{"formula": "zinc-blende BP", "xc": "r2SCAN", "electron effective mass [m_e]": 0.31, "measured": "electron mass = 0.67 m_e (zincblende, 300 K)"}
{"formula": "zinc-blende CdS", "sg": "F4̄3m, No. 216", "case": "-0.75% isotropic strain within the (111) plane", "xc": "GLLB-SC", "electron effective mass [m_e]": 0.17, "measured": "unstrained CdS (P63mc): electron mass = 0.2 m_e (at Γ)"}
{"formula": "zinc-blende SZn", "case": "ε_[001] = +3%, uniaxial", "xc": "PBEsol", "electron effective mass [m_e]": 0.17, "measured": "unstrained SZn (zincblende, F-43m): electron mass = 0.3 m_e (298 K)"}
{"formula": "antifluorite Rb₂Se", "xc": "GLLB-SC", "electron effective mass [m_e]": 0.39}
{"formula": "cesium rubidium hydride CsRbH₂", "sg": "P4/mmm, No. 123", "xc": "LDA", "electron effective mass [m_e]": 0.44}
{"formula": "aluminum nitride AlN", "case": "+1% isotropic strain within the (0001) plane", "xc": "LDA", "electron effective mass [m_e]": 0.31}
{"formula": "alpha-BeO₄S", "case": "+2.4% isotropic strain within the (001) plane", "xc": "LDA", "electron effective mass [m_e]": 0.62}
{"formula": "berndtite (S₂Sn)", "sg": "P3̄m1, No. 164", "xc": "LDA (VWN)", "electron effective mass [m_e]": 0.36}
{"formula": "MgZnSe2", "sg": "R-3m", "case": "+3.38% shear strain between [11-20] and [0001]", "xc": "r2SCAN", "remark": "doubtful", "electron effective mass [m_e]": 0.28}
{"formula": "Zn2STe", "sg": "P-4m2", "case": "+3.6% biaxial strain in the (001) plane", "xc": "PBEsol", "electron effective mass [m_e]": 0.11}
{"formula": "rock-salt NaBr", "sg": "Fm-3m", "xc": "AM05", "electron effective mass [m_e]": 0.32}
{"formula": "GeN₂Zn", "sg": "R3̄m, No. 166", "xc": "PBEsol", "electron effective mass [m_e]": 0.43}